DFT results

Calculations on Cs₅GeP₃ (space group Pnma, no. 62) with r2SCAN+rVV10 yield a principal EFG component Vzz at the Ge site of 14.9 ×10²¹ V/m², a (Vxx − Vyy)/Vzz at the Ge site of 0.07, a magnitude of e²qQ/h at the Ge site of 70.5 MHz and a highest NQR transition frequency for Ge of 11.8 MHz.
Calculations on BaSeS₃ (space group Pnma, no. 62) with r2SCAN+rVV10 yield a principal EFG component Vzz at the Ba site of 2.75 ×10²¹ V/m², a (Vxx − Vyy)/Vzz at the Ba site of 0.63, a magnitude of e²qQ/h at the Ba site of 15.7 MHz, a highest NQR transition frequency for Ba of 8.36 MHz, a principal EFG component Vzz at the Se site of -26.7 ×10²¹ V/m² and a (Vxx − Vyy)/Vzz at the Se site of 0.01.
With r2SCAN+rVV10, we obtain for Hg3CdTe4 (space group P-43m) a principal EFG component Vzz at the Cd site of 0.00 ×10²¹ V/m², a principal EFG component Vzz at the Te site of -8.04 ×10²¹ V/m² and a (Vxx − Vyy)/Vzz at the Te site of 0.00.
With r²SCAN, we obtain for HfNb₃ (space group Cmcm, no. 63) a principal EFG component Vzz at the Hf site of 2.54 ×10²¹ V/m², a (Vxx − Vyy)/Vzz at the Hf site of 0.21, a magnitude of e²qQ/h at the Hf site of 207 MHz and a highest NQR transition frequency for Hf of 44.2 MHz.
With r²SCAN, we obtain for Zr₄GaSnN₂ (space group P6̄m2, no. 187) a principal EFG component Vzz at the N site of -0.11 ×10²¹ V/m², a (Vxx − Vyy)/Vzz at the N site of 0.00, a magnitude of e²qQ/h at the N site of 0.055 MHz and a highest NQR transition frequency for N of 0.041 MHz.
Calculations on Ca₂NiCuAs₂ (space group P6̄m2, no. 187) with r²SCAN yield a principal EFG component Vzz at the Ca site of -0.68 ×10²¹ V/m², a (Vxx − Vyy)/Vzz at the Ca site of 0.00, a magnitude of e²qQ/h at the Ca site of 0.672 MHz, a highest NQR transition frequency for Ca of 0.144 MHz, a principal EFG component Vzz at the Cu site of 8.61 ×10²¹ V/m² and a (Vxx − Vyy)/Vzz at the Cu site of 0.00.
With r2SCAN+rVV10, we obtain for C₁₆H₁₂BF₄FeNO₂ (space group P1̄, no. 2) a principal EFG component Vzz at the N site of -3.82 ×10²¹ V/m², a (Vxx − Vyy)/Vzz at the N site of 0.07, a magnitude of e²qQ/h at the N site of 1.89 MHz, a highest NQR transition frequency for N of 1.45 MHz, a principal EFG component Vzz at the Fe site of 8.00 ×10²¹ V/m² and a (Vxx − Vyy)/Vzz at the Fe site of 0.61.
Calculations on LaMgMnGe₂ (space group I4̄m2, no. 119) with r²SCAN yield a principal EFG component Vzz at the La site of 1.58 ×10²¹ V/m², a (Vxx − Vyy)/Vzz at the La site of 0.00, a magnitude of e²qQ/h at the La site of 7.88 MHz, a highest NQR transition frequency for La of 1.69 MHz, a principal EFG component Vzz at the Mg site of -0.12 ×10²¹ V/m² and a (Vxx − Vyy)/Vzz at the Mg site of 0.00.
Calculations on Mg₂NiAl₃ (space group P6₃/mmc, no. 194) with r²SCAN yield a principal EFG component Vzz at the Mg site of 0.02 ×10²¹ V/m², a principal EFG component Vzz at the Ni site of -1.34 ×10²¹ V/m², a (Vxx − Vyy)/Vzz at the Ni site of 0.00, a magnitude of e²qQ/h at the Ni site of 5.26 MHz, a highest NQR transition frequency for Ni of 2.63 MHz and a principal EFG component Vzz at the Al site of 1.47 ×10²¹ V/m².
With r²SCAN, we obtain for SrCa6Mg (space group R-3m) a principal EFG component Vzz at the Sr site of -2.30 ×10²¹ V/m², a (Vxx − Vyy)/Vzz at the Sr site of 0.00, a magnitude of e²qQ/h at the Sr site of 17.0 MHz, a highest NQR transition frequency for Sr of 2.83 MHz, a principal EFG component Vzz at the Ca site of 0.88 ×10²¹ V/m² and a (Vxx − Vyy)/Vzz at the Ca site of 0.25.
With r²SCAN, we obtain for SrAg₃Ga₉ (space group C2/m, no. 12) a principal EFG component Vzz at the Sr site of 1.13 ×10²¹ V/m², a (Vxx − Vyy)/Vzz at the Sr site of 0.57, a magnitude of e²qQ/h at the Sr site of 8.33 MHz and a highest NQR transition frequency for Sr of 1.35 MHz.
Calculations on Y₂Cu₃Si (space group Pmm2, no. 25) with r²SCAN yield a principal EFG component Vzz at the Si site of 3.16 ×10²¹ V/m² and a (Vxx − Vyy)/Vzz at the Si site of 0.48.
With r²SCAN, we obtain for TaMnCo₄ (space group F4̄3m, no. 216) a principal EFG component Vzz at the Ta site of 0.00 ×10²¹ V/m², a principal EFG component Vzz at the Mn site of 0.00 ×10²¹ V/m², a principal EFG component Vzz at the Co site of -5.53 ×10²¹ V/m², a (Vxx − Vyy)/Vzz at the Co site of 0.00, a magnitude of e²qQ/h at the Co site of 56.2 MHz and a highest NQR transition frequency for Co of 12.0 MHz.
With r²SCAN, we obtain for La₂Co₃CuAs₄ (space group P4̄m2, no. 115) a principal EFG component Vzz at the La site of -1.38 ×10²¹ V/m², a (Vxx − Vyy)/Vzz at the La site of 0.29, a magnitude of e²qQ/h at the La site of 6.87 MHz, a highest NQR transition frequency for La of 1.46 MHz, a principal EFG component Vzz at the Cu site of -0.47 ×10²¹ V/m² and a (Vxx − Vyy)/Vzz at the Cu site of 0.00.
With r²SCAN, we obtain for La₂CuAl (space group Imm2, no. 44) a principal EFG component Vzz at the Cu site of -1.72 ×10²¹ V/m², a (Vxx − Vyy)/Vzz at the Cu site of 0.45, a magnitude of e²qQ/h at the Cu site of 9.14 MHz, a highest NQR transition frequency for Cu of 4.72 MHz, a principal EFG component Vzz at the Al site of 1.37 ×10²¹ V/m² and a (Vxx − Vyy)/Vzz at the Al site of 0.75.
With r²SCAN, we obtain for PtGeAs (space group P2₁/c, no. 14) a principal EFG component Vzz at the Ge site of 13.2 ×10²¹ V/m², a (Vxx − Vyy)/Vzz at the Ge site of 0.86, a magnitude of e²qQ/h at the Ge site of 62.7 MHz, a highest NQR transition frequency for Ge of 9.80 MHz, a principal EFG component Vzz at the As site of 5.93 ×10²¹ V/m² and a (Vxx − Vyy)/Vzz at the As site of 0.71.
Calculations on ammonium tetrafluoroaluminate (space group P4₂/mbc, no. 135) with r2SCAN+rVV10 yield a principal EFG component Vzz at the N site of 0.023 ×10²¹ V/m², a (Vxx − Vyy)/Vzz at the N site of 0.00, a magnitude of e²qQ/h at the N site of 0.011 MHz, a highest NQR transition frequency for N of 0.008 MHz, a principal EFG component Vzz at the H site of 2.84 ×10²¹ V/m² and a (Vxx − Vyy)/Vzz at the H site of 0.02.
Calculations on TiFeAs (space group Pnma, no. 62) with r²SCAN yield a principal EFG component Vzz at the Ti site of -1.42 ×10²¹ V/m², a (Vxx − Vyy)/Vzz at the Ti site of 0.33, a magnitude of e²qQ/h at the Ti site of 8.50 MHz, a highest NQR transition frequency for Ti of 1.80 MHz, a principal EFG component Vzz at the Fe site of -2.18 ×10²¹ V/m² and a (Vxx − Vyy)/Vzz at the Fe site of 0.52.
With r2SCAN+rVV10, we obtain for K₂NaHgCl₅ (space group Cmc2₁, no. 36) a principal EFG component Vzz at the Na site of -1.19 ×10²¹ V/m², a (Vxx − Vyy)/Vzz at the Na site of 0.83, a magnitude of e²qQ/h at the Na site of 2.99 MHz and a highest NQR transition frequency for Na of 1.66 MHz.
With r2SCAN+U, we obtain for K3WF8 (space group Cmc21) a principal EFG component Vzz at the W site of 41.7 ×10²¹ V/m² and a (Vxx − Vyy)/Vzz at the W site of 0.00.
With r²SCAN, we obtain for Mg₂Pd₆H (space group Fm3̄m, no. 225) a principal EFG component Vzz at the Mg site of 0.00 ×10²¹ V/m², a principal EFG component Vzz at the Pd site of -5.52 ×10²¹ V/m², a (Vxx − Vyy)/Vzz at the Pd site of 0.00, a magnitude of e²qQ/h at the Pd site of 88.1 MHz, a highest NQR transition frequency for Pd of 26.4 MHz and a principal EFG component Vzz at the H site of 0.00 ×10²¹ V/m².
Calculations on Sr2CeMnO6 (space group P21/c) with r2SCAN+U yield a principal EFG component Vzz at the Sr site of -3.99 ×10²¹ V/m², a (Vxx − Vyy)/Vzz at the Sr site of 0.52, a magnitude of e²qQ/h at the Sr site of 29.4 MHz, a highest NQR transition frequency for Sr of 4.79 MHz, a principal EFG component Vzz at the Mn site of -0.153 ×10²¹ V/m² and a (Vxx − Vyy)/Vzz at the Mn site of 0.77.
With r²SCAN, we obtain for CoNiRh (space group P2₁/m, no. 11) a principal EFG component Vzz at the Co site of 1.38 ×10²¹ V/m², a (Vxx − Vyy)/Vzz at the Co site of 0.36, a magnitude of e²qQ/h at the Co site of 14.1 MHz, a highest NQR transition frequency for Co of 2.97 MHz, a principal EFG component Vzz at the Ni site of 1.20 ×10²¹ V/m² and a (Vxx − Vyy)/Vzz at the Ni site of 0.68.
With r²SCAN, we obtain for Pd₈Ag₂Bi (space group C2/m, no. 12) a principal EFG component Vzz at the Ag site of -0.61 ×10²¹ V/m², a (Vxx − Vyy)/Vzz at the Ag site of 0.31, a principal EFG component Vzz at the Bi site of 9.28 ×10²¹ V/m², a (Vxx − Vyy)/Vzz at the Bi site of 0.50, a magnitude of e²qQ/h at the Bi site of 94.7 MHz and a highest NQR transition frequency for Bi of 15.5 MHz.